DFT results

HSE06 ΔSCF on r²SCAN+rVV10 geometries predicts that a surface Hf atom (bonded to 4 O, and to 2 Cl of the adsorbate; 0.8 Å below the adsorbate-free surface's top heavy atom) beside intact adsorbed BCl3 on pristine monoclinic HfO2(001) (coverage 0.95 per nm²) (remark: its lab check passed, but had no case like this; the surface is metastable, as it has a lower form; its calibration, in a metal, may not carry over; at best metastable, as a reacted form is lower; a bond of the surface opens; less sure for a transition metal in a compound) has a binding energy Eb of the hafnium 4f7/2 level with respect to the vacuum level of the surface without adsorbates (calibrated to one measured line) of 22.43 eV.